HSE06 predicts that a (001)-oriented surface of CdZnGe₂As₄ (I4̄, No. 82) (terminated by a half layer of CdGe over 2 As, from the bulk band edges) has an ionization potential of 4.56 eV. r²SCAN with HSE06 band edges predicts that a magnesium substitutional on gallium in ZnGaAlO₄ (Imma, No. 74) (remark: further charges may be stable) has an E(0/1−) - E_VBM of 1.14 eV and an E_CBM - E(0/1−) of 3.96 eV.